Simulation summary

* L10 FePt (P4/mmm): GGA-PBEsol lowest optical phonon at the zone centre (negative if imaginary) 167.1 cm⁻¹
* Ga2Al3P3As2 (Cm): SevenNet-0 (machine-learned potential) lowest optical phonon at the zone centre (negative if imaginary) 75.09 cm⁻¹